Computed values

Within rVV10, ordered Mg$_{0.75}$Cd$_{0.25}$At$_{2}$ in I$\bar{4}$2m, #121 is found to have an average electron effective mass of 0.17 mₑ.
Within r2SCAN+SOC, CsCoO$_{2}$ in P4/nmm, #129 (remark: not the ground state) is found to have an average electron effective mass of 3.58 mₑ.